Computed values

Calculations on CH3CH2I* → CH3CHI* + H* on Ru(0001) precovered with 5.9 CH3/nm² (1.02 nm² of surface per periodic cell) with r2SCAN+rVV10//rev-vdW-DF2 (remark: the same calculation in rev-vdW-DF2 missed its lab check on clean surfaces' barriers; the barrier may be too high, as the path starts above the reactants' lowest state; any barrier to entering the layer is left out) yield an ETS relative to the gas-phase reactant of -0.07 eV.

Calculations on the gas-phase oxidative addition Rh(EtCp) + CH3OH → RhH(CH3O)(EtCp) with PBE0-D3(BJ)//ωB97X-D3(BJ) (remark: the same calculation in ωB97M-V missed its lab check on activation energies) yield an activation enthalpy at 298 K relative to the separated reactants on the triplet surface of 26.9 kJ/mol.

Calculations on a Zn atom (bonded to 4 O at 1.94 to 2.09 Å) in amorphous In-Ga-Zn oxide (In:Ga:Zn = 1:2:1) (defect-free, quenched sample 5) with LAK on r2SCAN geometries (remark: such values missed their lab check; a learned potential made the glass) yield a ⁶⁷Zn quadrupole coupling constant (C_Q) of -18.7 MHz.

With r2SCAN with semicore states, we obtain for an O atom (bonded to 3 In and 1 Zn at 1.90 to 2.28 Å) in amorphous In-Zn oxide (In:Zn = 1:1) (defect-free, quenched sample 5) (remark: such values missed their lab check; a learned potential made the glass) a ¹⁷O C_Q of -2.10 MHz.

With optB88-vdW//rev-vdW-DF2, we obtain for the reaction Rh(C2H4)2(Cp)* + O* → Rh(C2H4)2* + cyclo[CH(O)CHCHCHCH]* on Rh(111) precovered with 5.1 O per nm² (1.57 nm² of surface per periodic cell) (remark: the same calculation in rev-vdW-DF2 missed its lab check on clean surfaces' barriers; only an estimate, as no saddle converged) an activation barrier from reactants adsorbed at infinite separation of 1.45 eV.

With r2SCAN-D4//ωB97X-D3(BJ), we obtain for the gas-phase dissociation PdCpH → PdH + Cp (remark: not checked against measurements) a 0 K bond dissociation energy of 2.12 eV.

With r2SCAN+rVV10, we obtain for substoichiometric polar Pca2_1 HfO2 with uncompensated oxygen vacancies occupying 1.56% of the O sublattice ((001) film, biaxial strain of 0%, Hf32O63 cell, uniform switching in which the structure passes through the tetragonal phase) (remark: this method missed its lab check; real films switch at far lower fields) an intrinsic switching field from the maximum slope of the energy path, forward of 19.1 MV/cm and a theoretical intrinsic coercivity from the steepest slope of the polarization-reversal path, backward of 19.1 MV/cm.

Calculations on the Ga–H complex (Ga_Si–H_i) in zinc-blende SiGe (F-43m) (an ordered alloy, charge -1, spin 1/2, about Cs symmetry, nucleus: Ge with 1 H at 1.72 Å, 2 Si at 2.36 Å and 1 Ga at 2.40 Å, 3.29 Å from the atom with the most spin) with DFT-HSE06 (remark: this charge is never the stable one; probably depends on the cell's size) yield a N↑ − N↓ in the atom's Voronoi cell of 0.134 electrons, a local s-channel spin population (PAW-sphere projection) of 0.010 electrons and a net p-electron spin within the atom's projector augmented-wave sphere of 0.086 electrons.

With optB88-vdW//rev-vdW-DF2, we obtain for Ni(Me-amd)2 adsorbed on Al-terminated Ni2Al3(10-11) (Me-amd: N,N'-dimethylacetamidinate) (remark: the same calculation in rev-vdW-DF2 missed its lab check; some starts fell apart, so it may be short-lived) a binding energy to the surface (negative if bound) of -5.56 eV and a formation energy taking Ni(s), CH4(g), NH3(g) and H2(g) as the reference states of 4.65 eV.

With optB88-vdW//rev-vdW-DF2, we obtain for SiClF2 adsorbed on Si-terminated HfSi(210) (axes b < c < a) (remark: the same calculation in rev-vdW-DF2 missed its lab check) an energy of formation from HF(g), SiH4(g), HCl(g) and H2(g) of -4.87 eV.

Calculations on GaSb (F-43m) with Te replacing 1.56% of the Sb atoms (2.7×10²⁰ cm⁻³) (neutral dopants in a periodic supercell, lattice constants fixed at the undoped r2SCAN+rVV10 values, without SOC) with LAK on r2SCAN geometries (remark: not checked against measurements) yield a L-valley energy relative to the conduction band minimum in the undoped host of 0.129 eV, a change in L-valley energy upon doping, measured from the conduction band edge of 0.043 eV, an energy above the CBM of the electron valley 0.81 of the way from the zone center to X, without doping of 0.464 eV and a change in E_valley − Ec on doping for the conduction valley at k = 0.81 ΓX of 0.039 eV.

With DFT-r2SCAN, we obtain for an O atom (bonded to 1 Ga and 2 Zn; 2.54 Å from the defect) at interstitial H (charge -1; as H on metal; nearest metals Zn at 1.6 Å, Zn at 1.7 Å, Zn at 2.8 Å, Zn at 3.1 Å and Zn at 3.2 Å) in a-Ga-Zn-O (cation ratio Ga:Zn = 1:5) (remark: such values missed their lab check; a learned potential made the glass; usually not the lowest form at this charge; includes a lasting rearrangement of the glass; the sign means little, as η is near 1) a ¹⁷O C_Q of -4.18 MHz and an electric field gradient asymmetry parameter of 0.97.

With DFT-r2SCAN, we obtain for substitutionally Ge-doped Zn2SnO4 (P4122) (6.25% of Zn sites, 1.5×10²¹ cm⁻³) (periodic array of neutral dopants, site beside 4 O, at the undoped r2SCAN lattice, second-lowest competing form, moved to the site beside 6 O, site symmetry 2) (remark: not checked against measurements) a ΔE vs. the preferred site-symmetry-2 configuration of 0.29 eV, an average distance from Ge to its nearest neighbors of 1.955 Å, a d_min(Ge–NN) of 1.909 Å, a longest Ge nearest-neighbor bond length of 2.012 Å and a deviation of the germanium position from the ideal site of 0.05 Å.

Calculations on interstitial B paired with Cu substituting for Al in Al (Fm-3m) (108-site supercell, pair separation 4.41 Å, 1 common host neighbor, B coordinated by 6 Al) with RPBE on rescaled r2SCAN geometries (remark: not checked against measurements; may not be converged with the k-mesh) yield a binding energy (positive for attraction) of 0.013 eV.

Calculations on an extra Pt atom in hydrogenated amorphous silicon nitride (SiN:H) with 20% H (charge +3, Fermi level at mid-gap, mean over cells' lowest sites) with DD-PBE0 on r2SCAN geometries (remark: not checked against measurements; the glass is a bond-switching model; charge or spin leaves the guest in some cells; the guest binds to a flaw of the glass in some cells) yield a solution energy referenced to the isolated Pt atom of 0.89 eV.

With r2SCAN with half a core hole, we obtain for an O atom (neighbours In at 2.08 Å (which has 5 O), In at 2.09 Å (5 O), Zn at 2.18 Å (5 O), In at 2.38 Å (5 O); 1.88 Å from the defect) at an O vacancy (charge +2; the missing O was bonded to 2 In and 1 Zn; nearest metals Zn at 2.3 Å, In at 2.3 Å, In at 2.5 Å, Zn at 3.0 Å and Zn at 3.1 Å) in a-In-Zn-O (cation ratio In:Zn = 5:1) (broadening of 1 eV, energy axis shifted so the ZnO peak matches experiment) (remark: such values missed their lab check; a learned potential made the glass) a rising-edge energy at 0.25 Mb in the O K-edge absorption spectrum of 531.33 eV, an O K-edge XAS centroid (528–548 eV) of 538.41 eV, an O K-edge NEXAFS peak position (1st of 3) of 534.0 eV, an energy of the 2nd of 3 maxima in the oxygen K-edge X-ray absorption spectrum of 538.1 eV and a photon energy at the 3rd of 3 O K-edge absorption maxima of 543.4 eV.

With binary-encounter-Bethe (BEB) theory on G0W0 levels//ωB97X-D3(BJ), we obtain for gaseous InCl2(NiPr2) (name: dichloro(diisopropylamido)indium) (remark: this method missed its lab check) a maximum total ionisation cross section by electron impact of 30.5 Å².

With DD-PBE0 on HSE06 geometries, we obtain for Pd on Ga's site in zinc-blende GaP (F-43m) (charge 0, spin 3/2, about Td symmetry, nucleus: Ga with 4 P at 2.36 Å, 5.45 Å from the atom with the most spin, mean of 6 alike) (remark: the ground state is unsure) a N↑ − N↓ in the atom's Voronoi cell of 0.000 electrons.

Calculations on the reaction PtCl2(CO)2* → PtCl2(CO)* + CO* on Si-terminated PtSi(011) (axes b < a < c) precovered with 3.8 CH3 per nm² (1.58 nm² of surface per periodic cell) with RPBE//rev-vdW-DF2 (remark: only an estimate, as no saddle converged; further bonds break past the saddle) yield an ETS relative to the gas-phase reactant of 0.34 eV.

Calculations on HCHO on Al-terminated NiAl(100) with detailed balance with unit sticking on rev-vdW-DF2 (remark: this method missed its lab check on binding energies) yield a base-10 logarithm of the desorption rate constant in s⁻¹ at 200 °C of -10.8, a base-10 logarithm of the desorption rate constant in s⁻¹ at 300 °C of -5.9 and a base-10 logarithm of the desorption rate constant in s⁻¹ at 400 °C of -2.5.

With DFT-HSE06, we obtain for a Tc atom occupying a Zr lattice site in baddeleyite (ZrO2) (charge 0, spin 3/2, about C1 symmetry, nucleus: Zr with 7 O at 2.05 to 2.26 Å, 3.19 Å from the atom with the most spin) (remark: hardly checked against measurements for such a metal; the isotropic part lacks core polarization) a ⁹¹Zr anisotropic hyperfine coupling constant b (A∥ = a + 2b) of -0.60 MHz.

With HISS, we obtain for near-interfacial indium vacancy in the Al2O3/In0.5Ga0.5As(110) system (interface 2 (lower In0.5Ga0.5As (110) vs Al2O3), 7.0 Å into In0.5Ga0.5As, site with 4 As bonds) (remark: one site in one model; the defect moves or rebonds away from this site; the same calculation in HSE06 missed its lab check) a +3/+1 CTL relative to the In0.5Ga0.5As VBM of 0.25 eV and a +1/-2 CTL relative to the In0.5Ga0.5As VBM of 0.59 eV.

Calculations on an O atom (bonded to 4 In; 2.70 Å from the defect) at an O vacancy holding one H (charge -1; as H on metal; the missing O was bonded to 4 In; nearest metals In at 1.7 Å, In at 2.3 Å, In at 2.4 Å, In at 2.7 Å and In at 3.2 Å) in amorphous In-Ga oxide (In:Ga = 3:1) with DFT-r2SCAN (remark: not checked against measurements; a learned potential made the glass; it may ionize in a larger cell; metals trap two of the electrons, and in HSE06 such forms are almost never as stable as charge +1; without the cell's charged background, about 0.2 eV higher per unit of positive charge; with the core hole its sign may differ) yield an O 1s binding energy shift in the initial-state approximation, relative to the O mean in the pristine film of -0.01 eV and an initial-state O 1s core-level shift (CLS) from the same atom's binding energy in the pristine structure of -0.37 eV.

With DFT-r2SCAN, we obtain for Re segregated to the coincidence interface between W(001) and TiN(001) (solute on the most compressed W site, one per 0.80 nm², 8:9 cell match, 45° rotation, TiN strain -0.2% and -0.2%) (remark: not checked against measurements; an idealized interface, with no sites tried inside the TiN) an energy change on moving the solute from a substitutional site in bulk W to the segregation site of -0.45 eV.